Task: estimate the HISS result for a-HfO$_2$/a-Al$_2$O$_3$ interface with a nearby oxygen vacancy (5.2 Å from interface 2 in a-HfO$_2$, coordinated by 4 Hf) (remark: one site in one model; the glass itself may hold the carrier; the same calculation in HSE06 missed its lab check).
Answer: thermodynamic transition level ε(0/-1) relative to the valence band maximum of amorphous HfO$_2$ 5.50 eV and thermodynamic transition level ε(-1/-2) relative to the valence band maximum of amorphous HfO$_2$ 5.84 eV

Q: What does DD-RSH-CAM give for Ir$_\text{W}$ in 2H-WS$_2$ (P6$_3$/mmc) (remark: spin-orbit coupling matters here, and is left out; less sure for a partly filled d or f shell)?
A: The (+/0) defect level above the top of the valence band is 0.29 eV, the (+/0) defect level below the bottom of the conduction band is 1.33 eV, the (0/-) defect level above the top of the valence band is 0.75 eV and the (0/-) defect level below the bottom of the conduction band is 0.86 eV.

Task: estimate the scalar-relativistic ωB97M-V result for an isolated pair of neutral Mn and Au atoms (lowest electronic state found, relative to the separate atoms) (remark: not checked against measurements).
Answer: two-body interaction energy at 2.2 Å separation -1.064 eV

Q: What does HSE06 on r2SCAN geometries give for a Zn atom (bonded to 3 O; to 5 O without the defect; 2.40 Å from the defect) at an O vacancy holding one H (charge -1; as H on metal; the missing O was bonded to 2 Ga and 1 Zn; nearest metals Ga at 1.7 Å, Ga at 1.9 Å, Zn at 2.4 Å, Ga at 2.6 Å and Ga at 3.7 Å) in amorphous phase of In-Ga-Zn-O with 2:1:1 cation stoichiometry (remark: such values missed their lab check; a learned potential made the glass; the structure isn't a minimum in HSE06; metals trap two of the electrons, and in HSE06 such forms are almost never as stable as charge +1)?
A: The zinc-67 quadrupolar coupling C_Q is -25.8 MHz.

Q: What does ωB97M-V//ωB97X-D3(BJ) give for the reactant complex of the gas-phase abstraction Pt(CH3)2(cod) + OH → Pt(CH2)(CH3)(cod) + H2O (doublet; cod: 1,5-cyclooctadiene) (remark: not checked against measurements)?
A: The ΔH_298 with respect to the isolated reactants is -89.1 kJ/mol.

Task: estimate the optB88-vdW//r2SCAN+rVV10 result for the reaction Si-H* + MoCl5 → Si-Cl* + MoHCl4 on Si(100)-(2×1):H with one H per dimer atom (cell footprint 1.18 nm²) (remark: r2SCAN+rVV10 missed its lab check on barriers).
Answer: activation energy from the adsorbed state 0.70 eV and saddle-point energy relative to the isolated reactants -0.18 eV

Q: What does optB88-vdW//rev-vdW-DF2 give for the elementary step WOCl$_4$* + * → WOCl$_3$* + Cl* on W(110) (remark: the same calculation in rev-vdW-DF2 missed its lab check; it probably has a faster way to split; no saddle, as the path falls straight to the products; the top lies below the separated reactants or products)?
A: The maximum energy along the proposed reaction path, relative to the adsorbed reactant is -0.02 eV and the maximum energy along the proposed reaction path, relative to the gas-phase reactant is -4.67 eV.

Q: What does RPBE on r2SCAN geometries give for slip by 1/2[1-11] on (110) in RuAl (Pm-3m) (under 2% tensile biaxial strain in the plane) (remark: not checked against measurements)?
A: The γ$_{usf}$, relaxed parallel as well as perpendicular to the slip plane is 878 mJ/m².

Task: estimate the harmonic transition-state theory on RPBE//rev-vdW-DF2 result for CH$_3$C(CH)NCHCHN* → CH$_3$C(C)NCHCHN* + H* on Al/Ni-terminated NiAl(110).
Answer: log₁₀ of the forward rate constant k$_f$ (s⁻¹) at 200 °C 2.8, log₁₀ of the forward rate constant k$_f$ (s⁻¹) at 300 °C 4.5, log₁₀ of the forward rate constant k$_f$ (s⁻¹) at 400 °C 5.8 and common logarithm of the rate constant of the back reaction in s⁻¹ per site, at 300 °C and unit coverages 8.5

Task: estimate the detailed balance with unit sticking on optB88-vdW//rev-vdW-DF2 result for AlCl2F adsorbed on Al/Co-terminated CoAl(110) (remark: the same calculation in rev-vdW-DF2 missed its lab check on binding energies; some starts fell apart, so it may be short-lived).
Answer: log10 of the desorption rate constant in s⁻¹ at 200 °C -3.9, log10 of the desorption rate constant in s⁻¹ at 300 °C -0.3 and log10 of the desorption rate constant in s⁻¹ at 400 °C 2.2

Task: estimate the HSE06 on r2SCAN geometries result for a Zn atom (bonded to 3 O; 2.95 Å from the defect) at an O vacancy holding one H (charge -1; as H on metal; the missing O was bonded to 3 In; nearest metals In at 2.0 Å, In at 2.6 Å, In at 2.9 Å, Zn at 3.1 Å and In at 3.6 Å) in a-InGaZnO$_4$ (low density, 4.75 g/cc) (remark: such values missed their lab check; a learned potential made the glass; metals trap two of the electrons, and in HSE06 such forms are almost never as stable as charge +1).
Answer: zinc-67 quadrupolar coupling C_Q 52.4 MHz

Q: What does r2SCAN+rVV10 give for HfF$_4$/hydroxylated α-Al$_2$O$_3$(0001), bridging OH density 15.3 nm⁻² (associative (non-dissociative) adsorption at 0.73 nm⁻²)?
A: The total Bader charge summed over the adsorbate atoms, net of nuclear charge is -0.15 e and the adsorption-induced vacuum level shift is 1.99 eV.

Task: estimate the DFT-r2SCAN result for an O atom (bonded to 3 Ga at 1.87 to 1.93 Å) (the higher in coupling of 2 such) in amorphous Ga-Zn oxide (Ga:Zn = 2:1) (defect-free, quenched sample 1) (remark: such values missed their lab check; a learned potential made the glass).
Answer: C_Q(¹⁷O) 5.63 MHz and asymmetry parameter of the nuclear quadrupole interaction 0.08

Q: What does r2SCAN+rVV10 give for Pca2₁ ZrO$_2$ with 18.8% Sn on the cation sites (fully relaxed Zr$_{26}$Sn$_6$O$_{64}$ supercell, one special quasi-random structure) (remark: not checked against measurements)?
A: The ε$_∞$ (mean) is 4.94.

Task: estimate the PBEsol (partly with r2SCAN force constants) + T-matrix and Boltzmann transport result for Mg on B's site in BN (F-43m) (charge +1, 2 unpaired electrons, no free-carrier scattering, 1e20 defects/cm³) (remark: the same calculation in r2SCAN missed its lab check on dopants that give free carriers; the defect's scattering is probably a little low; leaves out scattering by the defect's spin or reorientation; rough, as its spin state depends on the k-points).
Answer: average inverse relaxation time for phonon-defect scattering at 3 THz (force-constant change ΔK only) 0.38 ns⁻¹, average inverse relaxation time for phonon-defect scattering at 4 THz (force-constant change ΔK only) 1.3 ns⁻¹, average inverse relaxation time for phonon-defect scattering at 6 THz (force-constant change ΔK only) 8.9 ns⁻¹, average inverse relaxation time for phonon-defect scattering at 8 THz (force-constant change ΔK only) 49 ns⁻¹, average inverse relaxation time for phonon-defect scattering at 12 THz (force-constant change ΔK only) 230 ns⁻¹ and average inverse relaxation time for phonon-defect scattering at 16 THz (force-constant change ΔK only) 120 ns⁻¹

Task: estimate the r2SCAN+rVV10 result for 1H-WS$_2$ monolayer, free-standing, with two side-by-side S vacancies in the upper S plane and one Ti atom (at the transition state for crossing the sheet).
Answer: deformation energy of the sheet 5.58 eV